Computed values

N2STe2Y4 (C2/m) by DFT (r2SCAN) -> r2SCAN band gap without spin-orbit coupling 0.68 eV
Ba2Ge2O7Zn (P-421m) by DFT (r2SCAN) -> r2SCAN band gap without spin-orbit coupling 3.78 eV
AgCr2K3O8 (P-3m1) by DFT (r2SCAN) -> r2SCAN band gap without spin-orbit coupling 2.47 eV
AgLaMo2O8 (I-4) by DFT (r2SCAN) -> r2SCAN band gap without spin-orbit coupling 2.82 eV